Calculated properties

Task: estimate the r2SCAN meta-GGA result for the (20-21) surface of Zr6N in P-31m.
Answer: E_vac − E_F 3.2 eV

Q: What does r2SCAN meta-GGA give for the (131) C2Hf2Nb surface in #15?
A: The E_vac − E_F is 3.8 eV.

Q: What does r2SCAN meta-GGA give for the (110) Ni5Pd4 surface in #139?
A: The E_vac − E_F is 4.8 eV.

Task: estimate the r2SCAN meta-GGA result for the (201) Al5Ti3 surface in #123.
Answer: E_vac − E_F 4.4 eV

Task: estimate the r2SCAN meta-GGA result for the (20-1) CuTa2Te4 surface in #12.
Answer: E_vac − E_F 4.9 eV

Q: What does DFT-LDA give for the (210) surface of WMo3 in Fm-3m?
A: The E_vac − E_F is 4.5 eV.

Q: What does r2SCAN+rVV10 give for the (331) surface of Pt2CdSb in Fm-3m?
A: The E_vac − E_F is 4.6 eV.

Q: What does r2SCAN meta-GGA give for the (10-10) surface of Ta2Cr3Si in P63/mmc (no spin)?
A: The E_vac − E_F is 4.5 eV.